rev-vdW-DF2 on r2SCAN+rVV10 geometries predicts that one HF molecule in amorphous hydrogenated silicon carbonitride (a-SiCN:H) containing 39 at.% hydrogen (Si36N22C28H54 model) (bottleneck in one amorphous cell, ringed by 13 Si, 10 C and 3 N atoms, centred 2 Å from the closest atom of the unperturbed matrix, shortest contact d(H–H) = 1.58 Å) (remark: not checked against measurements; the glass is a bond-switching model; for the intact gas, which may also react with the glass) has a barrier to permeation (highest point of the easiest path through the glass, relative to the free gas) of 0.12 eV and a barrier to diffusion (highest point of the easiest path through the glass, relative to the lowest site) of 0.86 eV.
PBE0-D3(BJ)//ωB97X-D3(BJ) gives gas-phase negative ion formation via e⁻ + SiBrI2 → SiI2 + Br⁻ (remark: not checked against measurements) a thermochemical threshold energy at 0 K of -0.81 eV.
optB88-vdW//r2SCAN+rVV10 gives the reaction O-H* + Ge2H6 → O-GeH2(GeH3)* + H2 on dried amorphous SiO2 surface exposing strained Si sites (free OH density 1.4 nm⁻²) (in-plane cell area 1.45 nm²) (remark: not checked against measurements; one patch of a glass that a learned potential made; the slab has a lower form) a reaction energy (from the separated reactants to the adsorbed products) of -0.77 eV, a reaction energy (from the separated reactants to the separated products) of -0.68 eV and a desorption energy of the gaseous product of 0.09 eV.
r2SCAN with spin–orbit coupling predicts that Pt5GaP (space group P4/mmm) (r2SCAN structure) (remark: the lattice has imaginary phonons at 295 K in one or more functionals) has a product ρλ of resistivity and mean free path (constant mean free path, along a) of 47.2 ×10⁻¹⁶ Ω m², a product ρλ of resistivity and mean free path (constant mean free path, along c) of 32.3 ×10⁻¹⁶ Ω m² and a product ρλ of resistivity and mean free path (constant mean free path, from the conductivity's mean over directions) of 40.9 ×10⁻¹⁶ Ω m².
scalar-relativistic ωB97M-V predicts that the In + Ba system (two neutral atoms in free space) (classical trajectories on the repulsive branch of the lowest potential curve found, at the stated c.m. energy) (remark: not checked against measurements) has a momentum-transfer cross section (at 100 eV) of 5.94 Å², a momentum-transfer cross section (at 300 eV) of 3.72 Å², a momentum-transfer cross section (at 1000 eV) of 2.10 Å² and a momentum-transfer cross section (at 3000 eV) of 1.13 Å².
PBEsol ΔSCF on r2SCAN+rVV10 geometries gives a C atom (bonded to 3 H and Si; one of 3 alike) of intact adsorbed SiMe3Cl on Ru(0001) with one hcp-bound O atom per four top-layer Ru atoms (2×2 periodicity) (adsorbed at a surface density of 0.99 × 10¹⁴ per cm²) (remark: not checked against measurements; at best metastable, as a reacted form is lower; the hole is probably overscreened in this small cell) a core-level C 1s binding-energy shift (relative to C bonded to 3 H and Si in gaseous SiMe3Cl, after adding the adsorbate-free surface's work function) of -0.55 eV.
RPBE-D3//r2SCAN+rVV10 gives InMe3 adsorbed on fluorinated monoclinic HfO2(001), with 7.6 bridging F per nm² (molecular adsorbate, areal density 0.95 nm⁻²) (remark: not checked against measurements; one of several forms of this termination; the surface is metastable, as it has a lower form) an adsorption energy (negative if bound) of -0.74 eV.
transition-state theory on rev-vdW-DF2//r2SCAN+rVV10 gives the reaction Mo(cht)(CO)3 → Mo(cht)(CO)2* + CO* (Mo(cht)(CO)3 = tricarbonyl(cycloheptatriene)molybdenum) at a full inhibitor layer of 3-hexyne (bound by hexyne → C6H9* + ½ H2; 3.3 per nm²), less one molecule per cell, on clean (110) surface of molybdenum (surface cell area 1.54 nm², p = 10 Pa) (remark: not checked against measurements; a spectator ligand has slipped on or left its metal; from a constrained structure, not a true saddle; with estimated vibrations) a log10 of the reverse rate constant in s⁻¹ (250 °C) of 6.6 and a log10 of the reaction probability per collision (250 °C) of 0.0.
r2SCAN+rVV10 predicts that the reaction Al-O + CH3OH → Al-OCH3 + H-O of one molecule with one Al-O bond in a-Al2O3 (local geometry of one site picked for a low-energy final state: 1.72 Å bond from the attacked Al (4 O ligands) to the leaving O (bound to 3 Al, angles to the bond 127° and 148°)) (remark: a learned potential made the glass; other bonds change too; the molecule falls apart with no barrier; the attacked bond doesn't fully break) has a zero-point correction to the reaction energy (from the free gas and the empty glass) of 0.15 eV.
PW6B95-D3(BJ)//ωB97X-D3(BJ) gives the reactant complex of the gas-phase oxidative addition PtCl2(CO) + SiH2Cl2 → Pt(SiH2Cl)Cl3(CO) (singlet) (remark: not checked against measurements) an enthalpy at 298 K relative to the separated reactants of -83.6 kJ/mol.
HSE06 on r2SCAN geometries gives an O atom (bonded to 4 Zn; 3.05 Å from the defect) at an O vacancy (charge 0; the missing O was bonded to 4 Zn; nearest metals Zn at 1.6 Å, Zn at 1.7 Å, Zn at 1.7 Å, Zn at 1.9 Å and Zn at 3.7 Å) in amorphous Ga-Zn oxide (Ga:Zn = 1:5) (remark: such values missed their lab check; a learned potential made the glass) a quadrupole coupling C_Q of ¹⁷O of -1.96 MHz.
LAK on r2SCAN geometries predicts that a Ga atom (bonded to 4 O at 1.84 to 1.87 Å) (the lower in coupling of 2 such) in amorphous multicomponent oxide with In, Ga and Zn cations in a mole ratio of 2:2:1 (non-defective cell, melt-quench realization 8) (remark: such values missed their lab check; a learned potential made the glass) has a quadrupole coupling C_Q of ⁷¹Ga of 6.3 MHz.
r²SCAN gives an O atom (neighbours Ga at 1.84 Å (which has 4 O), Ga at 1.86 Å (4 O), In at 2.12 Å (6 O)) in amorphous multicomponent oxide with In, Ga and Zn cations in a mole ratio of 4:2:3 (non-defective cell, melt-quench realization 5) (remark: not checked against measurements; a learned potential made the glass) an initial-state O 1s binding-energy shift (relative to its element's mean in the defect-free film) of 0.00 eV.
ωB97X-D3(BJ) gives gaseous SiH2(OSiMe3)⁻ (singlet, anion of: dihydrido(trimethylsiloxo)silicon) a zero-point energy of 3.539 eV.
ωB97M-V//ωB97X-D3(BJ) gives the gas-phase dissociative electron attachment e⁻ + Ru(acac)2(CO) → Ru(acac)(CO) + acac⁻ (acac: acetylacetonato) (remark: not checked against measurements) a thermochemical threshold energy at 0 K of 1.00 eV.
RPBE + Boltzmann transport predicts that tetragonal Al3Zr (D0_23 structure) (remark: the same calculation in r2SCAN missed its lab check) has a phonon-limited resistivity at 673 K (along a) of 22.9 μΩ cm, a phonon-limited resistivity at 673 K (along c) of 46.9 μΩ cm and a phonon-limited resistivity at 673 K (averaged over directions) of 27.6 μΩ cm.